{"formula": "Zn-doped wurtzite AlN with 6.25% cation substitution and compensating N vacancies on 2.08% of N sites", "case": "stress-free, one quasi-random Al45Zn3N47 cell", "xc": "PBEsol", "remark": "the same calculation in r2SCAN+rVV10 missed its lab check", "electromechanical coupling kt² [%]": 8.4}